DFT results

GB diffusion of Ni in the Σ5 (210)[001] symmetric tilt GB of fcc Rh by r²SCAN (remark: this method missed its lab check) -> excess energy of Ni on a substitutional site over the most favorable Ni configuration there 0.00 eV, energy of the Ni_Rh–V_Rh pair relative to the most stable Ni state there 1.13 eV, Ni interstitial(cy) energy relative to the Ni ground-state configuration there 0.23 eV